{"formula": "L12 ZrAl3", "sg": "Pm-3m", "case": "(111) surface, 9.4 Å film", "xc": "r²SCAN", "density of states within about 0.2 eV of the Fermi level [states/eV per atom]": 0.320}
{"formula": "AlGaSSe2 (010) surface", "sg": "Cc", "case": "23.0 Å thick film", "xc": "rMS-RPBEl", "ionization potential [eV]": 5.96}
{"formula": "ZrCu4Al8", "sg": "Immm", "xc": "PBEsol", "density of states within about 0.4 eV of the Fermi level [states/eV per atom]": 0.342}
{"formula": "AgAl2Mn", "sg": "P4/mmm", "case": "neutral Mn vacancy, 32 atoms/cell", "xc": "r²SCAN", "density of states within about 0.4 eV of the Fermi level [states/eV per atom]": 0.332, "spin polarisation near the Fermi level [%]": -9.27, "net spin moment of the cell [μB]": 19.58, "largest spin moment on one atom [μB]": 3.085}
{"formula": "In5NiPd4 (101) surface", "sg": "P4/mmm", "case": "12.6 Å thick film", "xc": "PBEsol", "calculated band gap [eV]": 0.00}
{"formula": "S3SeSnTi", "sg": "P3m1", "case": "neutral Ti vacancy (next to 3 S and 3 Se), pure-element reservoirs, 36-atom supercell", "xc": "r2SCAN+D3(BJ)", "formation energy [eV]": 5.70}
{"formula": "Al6P2As3Sb", "sg": "P3m1", "case": "neutral P-on-As antisite (site 3 of 3), 48-atom cell, from the pure elements", "xc": "AM05", "remark": "doubtful: it includes the strain energy of another functional's geometry", "formation energy [eV]": -0.21}
{"formula": "Mg4N8Nb3Zr", "sg": "R-3m", "case": "neutral N vacancy (next to 3 Mg, 2 Nb and 1 Zr), 32 atoms/cell", "xc": "r²SCAN", "mean outward shift of the defect site's first shell of neighbours [Å]": 0.044, "largest shift of a host atom [Å]": 0.079}
{"formula": "CuI", "case": "sheet", "xc": "LDA", "ionization potential [eV]": 5.00}
{"formula": "Zr2TiV6Mn3", "sg": "Immm", "xc": "MACE-MPA-0 (machine-learned potential)", "shear modulus (Hill average) [GPa]": 40.37, "Young's modulus (Hill average) [GPa]": 111.6, "energy of mixing from TiV2Mn and ZrV2Mn in the Immm structure [meV/atom]": 0.751, "Poisson's ratio (Hill average)": 0.382, "longitudinal speed of sound in a polycrystal [km/s]": 5.575, "transverse speed of sound in a polycrystal [km/s]": 2.437}
{"formula": "Y2IrSi2", "sg": "C2/m", "case": "Ge substituting for Si (next to 1 Ir, 1 Si and 7 Y), 1 in 12", "xc": "vdW-DF", "remark": "doubtful: the average over energy may be far from the value at the Fermi level itself, and can even change the other way", "density of states within about 0.4 eV of the Fermi level [states/eV per atom]": 0.593}
{"formula": "SiTa2 (100) surface", "sg": "Pnma", "case": "13.4 Å thick film", "xc": "MS-PBEl", "work function [eV]": 3.60}
{"formula": "Ru2Y3Zn (110) surface", "sg": "P4/mmm", "case": "7.2 Å thick film", "xc": "PET-OMat-S (machine-learned potential)", "surface energy [J/m2]": 1.28}
{"formula": "Sn3Ge3Si2", "sg": "Pmm2", "case": "Mn substituting for Si (next to 2 Ge and 2 Sn), 1 in 8", "xc": "LDA", "remark": "doubtful: it includes the strain energy of another functional's geometry", "substitution energy [eV]": 1.81}
{"formula": "BaLaTe2", "sg": "P4/mmm", "case": "Se at the Te position (next to 4 Ba and 2 La), 1 out of 16", "xc": "PBEsol", "density of states within about 0.4 eV of the Fermi level [states/eV per atom]": 0.543}
{"formula": "Cu3Au-type Cu3Pd", "case": "Ta at the Cu position, 1 out of 24", "xc": "HSE06", "remark": "doubtful: it includes the strain energy of another functional's geometry", "substitution energy [eV]": -0.12}